We ran HSE on RbTaAs2 (space group I-42d, tetragonal) and found that its energy of formation is -0.27 eV/atom.
We ran BEEF-vdW on TiAuB (space group Cmcm, orthorhombic) and found that its energy of formation is -0.63 eV/atom.
We ran GGA-PBEsol on CsAuCl6 (space group R-3) and found that its energy of formation is -0.69 eV/atom.
We ran PET-MAD-S 1.6 (machine-learned potential) on ordered In0.75Al0.25As0.75Sb0.25 (space group Pmm2, orthorhombic) and found that its energy of formation is -0.37 eV/atom.
We ran r²SCAN on Mg2ScCu (space group I4/mmm) and found that its energy of formation is -0.14 eV/atom.
When MgPd2Cd3 (space group P6/mmm) is calculated with r²SCAN+SOC, the energy of formation is -0.23 eV/atom.
We ran PET-MAD-S 1.6 (machine-learned potential) on ordered K0.5Li0.5Se3At (space group R3, rhombohedral) and found that its energy of formation is -0.32 eV/atom.
We ran OFR2 on Hf2Nb2Cu (space group I4/mmm, tetragonal) and found that its energy of formation is -0.07 eV/atom.
We ran DFT-LDA on Ag2GaBSe2S2 (space group C2, monoclinic) and found that its energy of formation is -0.37 eV/atom.
We ran r²SCAN on Mg2Cu3Si (space group R-3m, rhombohedral) and found that its energy of formation is -0.22 eV/atom.
We ran r²SCAN+rVV10 on Mg3VRh4 (space group P4/mmm, tetragonal) and found that its energy of formation is -0.53 eV/atom.
We ran SevenNet-l3i5 (machine-learned potential) on MgPbSn4Se6 (space group P2/m, monoclinic) and found that its energy of formation is -0.56 eV/atom.
We ran SevenNet-l3i5 (machine-learned potential) on ordered In0.6Ga0.4P0.4Sb0.6 (space group R3m, rhombohedral) and found that its energy of formation is -0.11 eV/atom.
When BaIrNiGa (space group R3m, rhombohedral) is calculated with DFT-LDA, the energy of formation is -0.28 eV/atom.
When Sc2InN3 (space group P2/m, monoclinic) is calculated with DFT-LDA, the energy of formation is -1.50 eV/atom.
We ran r²SCAN on CaZnW2O8 (space group I-4, tetragonal) and found that its energy of formation is -2.41 eV/atom.